Calculated properties

Task: estimate the r2SCAN result for Ga$_3$Te$_2$S in P$\bar{3}$m1, No. 164.
Answer: volume 22.7 Å³ per atom